Br-substituted m-WO3(001), initially bare, with 0.9 O per nm² removed and 2 Br added for each, reaction O(surface) + Br2(g) → 2 Br(surface) + 1/2 O2(g), 1.08 nm² cell by RPBE//r2SCAN+rVV10 (remark: not checked against measurements) => mean energy change of the reaction on going from zero to this coverage 1.94 eV
(11-20) face of 4H-SiC, initially bare, after uptake of 14.9 S per square nanometre, reaction 1/2 S2(g) → S(surface), 1.07 nm² cell by RPBE//r2SCAN+rVV10 (remark: r2SCAN+rVV10 missed its lab check on metals; a rebuilt layer, which a real surface needn't reach) => mean energy change of the reaction on going from zero to this coverage -0.98 eV, ΔEr averaged over the coverage interval starting at 7.5 nm⁻² and ending at this coverage -0.22 eV